Calculated properties

Within DFT-PBEsol, ZnCs4As2 in R-3m is found to have a B_0 of 13 GPa.
Ag3Cu4 in Cm was studied in PET-OMAD-S (machine-learned potential), where its B_0 equals 134 GPa.
Within MACE-MPA-0 (machine-learned potential), AuZnRbTe2 in Cmme is found to have a B_0 of 15 GPa.
NiCu3PdSc in R3m was studied in PET-OMat-S (machine-learned potential), where its B_0 equals 141 GPa.